Simulation summary

[rev-vdW-DF2//r²SCAN+rVV10] (110) ZnF2 surface, reaction Zn(tfac)2* → Zn vacancy + Zn(tfac)2(g) (tfac = trifluoroacetylacetonate) at a top Zn atom (originally bonded to 5 F), A = 1.65 nm² per surface cell (remark: not checked against measurements; a state may be metastable): desorption energy of the etch product = 1.99 eV
[r²SCAN+rVV10] Y2O3(111) (bixbyite, Ia-3, fluorinated surface, 3.1 F/nm²), reaction Y(CO)* + 3 F* → Y vacancy + YF3(CO)(g) at a top Y atom (originally bonded to 3 O and 3 F), A = 1.94 nm² per surface cell (remark: not checked against measurements; a state may be metastable): desorption energy of the etch product = 8.41 eV
[rev-vdW-DF2//r²SCAN+rVV10] (001) SnF4 surface, reaction Sn(NH2)* + 3 F* → Sn vacancy + SnF3(NH2)(g) at a top Sn atom (originally bonded to 6 F), A = 1.65 nm² per surface cell (remark: not checked against measurements): desorption energy of the etch product = 3.58 eV
[HSE06-D3(BJ)//r²SCAN+rVV10] YF3(010) + 1 YF3 unit, reaction YCl3* → YCl3(g) at the added Y atom (originally bonded to 6 F), A = 1.66 nm² per surface cell (remark: not checked against measurements; a state may be metastable): desorption energy of the etch product = 2.95 eV
[ωB97M-V//r²SCAN+rVV10] β-PbF2 (111) surface, reaction Pb(NMe2)* + F* → Pb vacancy + PbF(NMe2)(g) at a top Pb atom (originally bonded to 7 F), A = 1.35 nm² per surface cell (remark: not checked against measurements; may include a rearrangement of the surface; the vacancy's form may be peculiar to r2SCAN+rVV10): desorption energy of the etch product = 2.07 eV
[RPBE//r²SCAN+rVV10] 5-coordinated surface site of CrF3 (01-12), reaction Cr(CH3)3* → Cr vacancy + Cr(CH3)3(g) at a top Cr atom (originally bonded to 5 F), A = 1.27 nm² per surface cell (remark: not checked against measurements; a state may be metastable; includes a rearrangement of the surface; its electronic state is in doubt): desorption energy of the etch product = 0.42 eV
[ωB97M-V//r²SCAN+rVV10] amorphous GaF3, reaction Ga(Me2amd)* + 2 F* → Ga vacancy + GaF2(Me2amd)(g) (Me2amd = N,N'-dimethylacetamidinate) at a top Ga atom (originally bonded to 5 F), 1.39 nm² cell (remark: not checked against measurements; one site of one small amorphous model): desorption energy of the etch product = 3.05 eV
[rev-vdW-DF2//r²SCAN+rVV10] (001) CuCl2 surface, reaction Cu(CH3COO)2* → Cu vacancy + Cu(CH3COO)2(g) at a top Cu atom (originally bonded to 4 Cl), A = 1.67 nm² per surface cell (remark: not checked against measurements; a lower magnetic state may exist; its electronic state is in doubt): desorption energy of the etch product = 1.94 eV
[RPBE//r²SCAN+rVV10] (110) CuI surface, reaction Cu(PMe3)2* + I* → Cu vacancy + CuI(PMe3)2(g) at a top Cu atom (originally bonded to 3 I), A = 1.52 nm² per surface cell (remark: not checked against measurements; includes a rearrangement of the surface; the vacancy's form may be peculiar to r2SCAN+rVV10): desorption energy of the etch product = -0.09 eV
[RPBE//r²SCAN+rVV10] 5-coordinated surface site of ScF3 (100), reaction Sc(OH)2* + F* → Sc vacancy + ScF(OH)2(g) at a top Sc atom (originally bonded to 5 F), A = 1.62 nm² per surface cell (remark: not checked against measurements; includes a rearrangement of the surface; the vacancy's form may be peculiar to r2SCAN+rVV10): desorption energy of the etch product = 4.60 eV
[rev-vdW-DF2//r²SCAN+rVV10] fluorinated monoclinic ZrO2(-111), with 18.0 F per nm², reaction Zr(dmae)2* + 2 F* → Zr vacancy + ZrF2(dmae)2(g) (dmae = 2-dimethylaminoethoxide) at a top Zr atom (originally bonded to 6 F; already out on the surface, 6.4 Å from its lattice site), in a rebuilt form of the surface, 1.33 nm² cell (remark: not checked against measurements; includes a rearrangement of the surface; the surface has many rebuilt forms, and lower ones may exist; the surface is metastable, as it has a lower form): desorption energy of the etch product = 3.26 eV
[ωB97M-V//r²SCAN+rVV10] α-AlF3 (01-12) surface with one additional AlF3 unit on it, reaction Al(CH3COO)2* + F* → AlF(CH3COO)2(g) at the added Al atom (originally bonded to 5 F), A = 1.92 nm² per surface cell (remark: not checked against measurements): desorption energy of the etch product = 4.36 eV